LAK on r2SCAN geometries gives interstitial H (charge 0; with a neutral H atom or a hole on O) in amorphous InGaZnO4 (cooled at 270 K/ps) (remark: not checked against measurements; a learned potential made the glass; such forms are almost never the stable ones; some sites aren't minima in HSE06; most sites ionize in HSE06) an average overall EPR linewidth (standard deviation) from In, Ga and H hyperfine interactions for 8 sites of 18.9 mT, a narrowest overall EPR linewidth (standard deviation) from In, Ga and H hyperfine interactions across 8 sites of 9.7 mT, a total In, Ga and H hyperfine broadening of the ESR signal (1σ), highest of 8 sites of 28.1 mT and a SD (1σ) of the rms width of the whole EPR hyperfine pattern (In, Ga and H nuclei, 8 sites) of 5.9 mT.